First-principles data

(11-22)-oriented BiZr4Te3 surface (space group P-6m2)
functional: r2SCAN+D4
surface energy γ: 1.2 J m-2

Dy3CoO6 (space group Cmc21)
functional: DFT-r2SCAN
remark: 4f moments left out
largest atomic magnetic moment: 2.70 μB
magnetisation μ0M: 0.35 T
FM stabilisation energy against the most favourable competing order: 1 meV per magnetic atom

(023)-oriented Ti4CN2 surface (space group Cmcm)
functional: DFT-r2SCAN
surface energy γ: 2.1 J m-2

Cu2SnSeS2 (space group Cc)
functional: DFT-r2SCAN
shear modulus of elasticity: 28 GPa
E: 74 GPa

(10-17)-oriented BaCu2Ga surface (space group R-3m)
functional: DFT-PBEsol
E_vac − EF: 2.8 eV

Ba7MgTa16O48 (space group Cm)
functional: B3LYP
calculated bandgap energy: 6.0 eV

Y6Co2In (space group Immm)
functional: DFT-r2SCAN
atomic volume: 26 Å^3/atom

Ba2Zn3Ge5 (space group P-4m2)
functional: DFT-r2SCAN
shear modulus of elasticity: 33 GPa
E: 82 GPa